* tetragonal Ba2RhCu3Sb4 (P-4m2, #115): r2SCAN absorption of a small sphere in water (400 to 700 nm) 22 μm²/μm³, absorption of a small sphere in water (700 to 1350 nm) 7.6 μm²/μm³